Simulation summary

[HSE06 on r2SCAN geometries] glassy InGaZnO4, O atom (bonded to 1 In, 1 Ga and 1 Zn; 3.89 Å from the defect) at interstitial H (charge -1; as H on metal; nearest metals Zn at 1.6 Å, Zn at 1.8 Å, In at 2.7 Å, In at 2.7 Å and Zn at 3.2 Å) (remark: such values missed their lab check; a learned potential made the glass; usually not the lowest form at this charge; includes a lasting rearrangement of the glass): C_Q (e²qQ/h) of ¹⁷O = 3.68 MHz